{"compound": "NbKSe3", "space_group": "R3m", "method": "r²SCAN", "volume [Å³ per atom]": 28}
{"compound": "Fe2C", "space_group": "Pnnm", "system": "+1.5% biaxial strain in the (100) plane", "method": "PBEsol", "remark": "doubtful", "E(ε) − E(0) [meV atom⁻¹]": 3.887}
{"compound": "GaReBe4", "space_group": "F-43m", "system": "uniaxially strained by +1% along [111]", "method": "PBE", "near-Fermi-level density of states (DOS, window half-width ≈ 0.2 eV) [states/eV per atom]": 0.534}
{"compound": "InGa2AlO6", "space_group": "Cm", "method": "SevenNet-l3i5 (machine-learned potential)", "shear modulus (VRH average) [GPa]": 62.67, "Hill-averaged Young's modulus [GPa]": 164.4, "Poisson's ratio νH in the Hill approximation": 0.312, "isotropic aggregate VP [km s⁻¹]": 6.477, "aggregate shear-wave velocity VS [km s⁻¹]": 3.386, "Debye characteristic temperature from elastic data [K]": 500.2}
{"compound": "GeSi3", "space_group": "Pmm2", "system": "at 1 GPa", "method": "PBE", "remark": "doubtful", "CBM effective mass [m_0]": 0.33}
{"compound": "H", "space_group": "I4/mmm", "method": "GW (G0W0 from PBE)", "calculated smallest direct gap [eV]": 15.66, "experimental value": "H2 (solid, P63/mmc): band gap 15.0 eV (solid molecular hydrogen)"}
{"compound": "TaGaC2", "space_group": "P6_3mc", "method": "r2SCAN+rVV10", "CBM effective mass [m_0]": 0.41}
{"compound": "Ca6GaN5", "space_group": "P63/mcm", "method": "HSE06", "calculated electronic band gap [eV]": 1.7}
{"compound": "RuBaO3", "space_group": "Imma", "system": "in the SrRuO3 lattice", "method": "PW91", "near-Fermi-level density of states (DOS, window half-width ≈ 0.4 eV) [states/eV per atom]": 0.667}
{"compound": "Pb3Mg2S4Se", "space_group": "Imm2", "method": "PET-MAD-S 1.6 (machine-learned potential)", "remark": "without LO-TO splitting", "highest optical phonon frequency at Γ [cm^-1]": 306}
{"compound": "Ba2MnMoSe6", "space_group": "I4/m", "method": "PET-OMat-S (machine-learned potential)", "remark": "not the ground state; without LO-TO splitting", "highest optical phonon frequency at Γ [cm^-1]": 211}
{"compound": "FeNaO2", "space_group": "C2/m", "system": "+2.4% equibiaxial strain in (100)", "method": "PBE", "distance from Na to its farthest first-shell neighbor [Å]": 2.469, "out-of-plane strain normal to (100) [%]": -1.674}
{"compound": "Sb2SeTe2", "system": "2D slab, uniaxial strain of +1% parallel to the shortest primitive vector", "method": "PBE+D3(BJ)+SOC", "remark": "doubtful", "ionisation energy [eV]": 5.4}
{"compound": "Mo4S7Se", "space_group": "Cm", "system": "+1.6% (100) biaxial strain, out-of-plane dimension fixed", "method": "r2SCAN+D3(BJ)", "average nearest-neighbor distance [Å]": 2.422, "shortest Se nearest-neighbour distance [Å]": 2.527, "distance from Se to its farthest first-shell neighbor [Å]": 2.532}
{"compound": "In4P2AsSb", "space_group": "R3m", "method": "r2SCAN+SOC", "incompressibility [GPa]": 57}
{"compound": "SnGeTe2", "space_group": "P4/mmm", "method": "rSCAN", "volume [Å³ per atom]": 29}